Calculated properties

When monoclinic ordered InP0.8As0.2 [Cm, No. 8] is calculated with SCAN (remark: doubtful: it includes the strain energy of another functional's geometry), the heat of formation is -0.35 eV per atom.